Calculated properties

With r²SCAN+rVV10, we obtain for a free-standing (011) film of 8 cation layers cut from polar orthorhombic (Pca21) HfO2 (polar axis c, with 3 × (O replaced by NH) on each face per 37 Å² cell) (remark: not checked against measurements) an average Bader charge per cation in cation layer 1 from the P+ surface of 2.52 e, an average Bader charge per cation in cation layer 2 from the P+ surface of 2.60 e, an average Bader charge per cation in cation layer 3 from the P+ surface of 2.65 e, an average Bader charge per cation in cation layer 4 from the P+ surface of 2.65 e, an average Bader charge per cation in cation layer 5 from the P+ surface of 2.66 e and an average Bader charge per cation in cation layer 6 from the P+ surface of 2.64 e.

Calculations on a Pca2_1 Hf0.5Zr0.5O2 (001) slab in vacuum (8 cation layers) (polar axis c, Hf and Zr in alternate planes, in-plane lattice relaxed, with areas as cut, bare, faces named by its polarization as cut) with r²SCAN+rVV10 (remark: not checked against measurements; the film left that phase as it relaxed, and what it became depends on the search) yield an average Bader charge per cation in cation layer 1 from the P+ surface of 2.61 e, an average Bader charge per cation in cation layer 2 from the P+ surface of 2.64 e, an average Bader charge per cation in cation layer 3 from the P+ surface of 2.65 e, an average Bader charge per cation in cation layer 4 from the P+ surface of 2.65 e, an average Bader charge per cation in cation layer 5 from the P+ surface of 2.65 e and an average Bader charge per cation in cation layer 6 from the P+ surface of 2.65 e.

With r²SCAN+rVV10, we obtain for a freestanding (110)-oriented monoclinic ZrO2 (P21/c) thin film with a thickness of 8 cation layers (at -1.5% biaxial strain, bare) (remark: not checked against measurements) a mean cation Bader charge QB in cation layer 1 from the surface, averaged over the upper and lower faces of 2.59 e, a mean cation Bader charge QB in cation layer 2 from the surface, averaged over the upper and lower faces of 2.65 e, a mean cation Bader charge QB in cation layer 3 from the surface, averaged over the upper and lower faces of 2.67 e and a mean cation Bader charge QB in cation layer 4 from the surface, averaged over the upper and lower faces of 2.67 e.